[r²SCAN+rVV10 and r²SCAN] GaAlSb2 (I-42d) (remark: signs depend on the cell's orientation): piezoelectric stress coefficient (e14) = -0.14 C/m², piezoelectric stress coefficient (e36) = -0.15 C/m²
[r²SCAN+U and HSE06] Cu3CoF8 (#1) (remark: signs depend on the cell's orientation): piezoelectric stress coefficient (e11) = -0.08 C/m², piezoelectric stress coefficient (e12) = -0.07 C/m², piezoelectric stress coefficient (e13) = -0.03 C/m², piezoelectric stress coefficient (e14) = 0.03 C/m², piezoelectric stress coefficient (e15) = -0.13 C/m², piezoelectric stress coefficient (e16) = -0.03 C/m²
[r2SCAN meta-GGA] Ag2AlSbS4 (#1) (remark: signs depend on the cell's orientation): piezoelectric stress coefficient (e21) = 0.07 C/m², piezoelectric stress coefficient (e22) = -0.43 C/m², piezoelectric stress coefficient (e23) = -0.05 C/m², piezoelectric stress coefficient (e24) = -0.37 C/m², piezoelectric stress coefficient (e25) = -0.18 C/m², piezoelectric stress coefficient (e26) = -0.35 C/m²
[r2SCAN meta-GGA] GaAlS3 (Cc) (remark: signs depend on the cell's orientation): piezoelectric stress coefficient (e11) = -0.13 C/m², piezoelectric stress coefficient (e12) = -0.10 C/m², piezoelectric stress coefficient (e13) = 0.07 C/m², piezoelectric stress coefficient (e15) = -0.11 C/m², piezoelectric stress coefficient (e24) = -0.14 C/m², piezoelectric stress coefficient (e26) = -0.04 C/m²
[r²SCAN+rVV10 and r²SCAN] ordered Hg0.75Zn0.25S (#215) (remark: signs depend on the cell's orientation): piezoelectric stress coefficient (e14) = 0.72 C/m²
[r²SCAN+rVV10 and r²SCAN] smirnite (Bi2O2(TeO3)) (remark: signs depend on the cell's orientation): piezoelectric stress coefficient (e15) = 0.66 C/m², piezoelectric stress coefficient (e24) = -0.03 C/m², piezoelectric stress coefficient (e31) = -0.02 C/m², piezoelectric stress coefficient (e32) = -0.19 C/m², piezoelectric stress coefficient (e33) = 0.38 C/m²
[r2SCAN meta-GGA] zinc-blende BeS (#216) (remark: signs depend on the cell's orientation): piezoelectric stress coefficient (e14) = -0.24 C/m²
[r2SCAN meta-GGA] zinc-blende CuCl (remark: signs depend on the cell's orientation): piezoelectric stress coefficient (e14) = 0.47 C/m²